We ran r2SCAN (on a learned potential's structures, which DFT didn't relax again where its forces were small, with any size correction from that potential's own relaxations) on LiBO2 (I-42d) (ion: Li, by: vacancy, directions: 3) and found that its 3D Li vacancy migration barrier is 0.19 eV. We ran r2SCAN+rVV10 (on a learned potential's structures, which DFT didn't relax again where its forces were small, with any size correction from that potential's own relaxations) on Li3BN2 (P4_2/mnm) (ion: Li, by: vacancy, directions: 3) and found that its 3D Li vacancy migration barrier is 0.44 eV. When β-Li3N (P63/mmc) (ion: Li, by: vacancy, directions: 3) is calculated with r2SCAN (on a learned potential's structures, which DFT didn't relax again where its forces were small, with any size correction from that potential's own relaxations), the 3D Li vacancy migration barrier is 0.10 eV.